Computed values

- hydroxylated wurtzite ZnO(0001) with a bridging OH density of 5.6 × 10¹⁴ cm⁻², surface Zn atom (bonded to 4 O; 1.3 Å below the adsorbate-free surface's top heavy atom; one of 2 alike) beside intact adsorbed Cl2, coverage 0.92 × 10¹⁴ cm⁻²: PBEsol ΔSCF on r2SCAN+rVV10 geometries (remark: its lab check passed, but had no case like this; the slab has an unscreened polarization field; partly dissociated, with a bond stretched by over 18%; the slab's own field lowers the top's lines by roughly 0.2 eV against the substrate's; its calibration, in a metal, may not carry over; at best metastable, as a reacted form is lower; a bond of the surface opens) Zn 2p3/2 binding energy (referenced to the vacuum level of the adsorbate-free surface, calibrated to one measured line) 1024.58 eV